First-principles data

Calculations on a single N-for-O substitution in a low-density model of amorphous InGaZnO₄ at 5.53 g/cm³ (at an O site originally bonded to Zn at 1.96 Å, In at 2.05 Å, In at 2.07 Å) with HSE (remark: a learned potential made the glass; not checked against measurements, and a related check on crystals missed; one site in one model) yield a ΔE_rxn of O vacancy filling (½N₂ reference, charge 0 → -1, EF = EC, negative when favored) of 0.57 eV and a ΔE_rxn of O vacancy filling (½N₂ reference, charge +2 → -1, EF = EC, negative when favored) of -0.39 eV.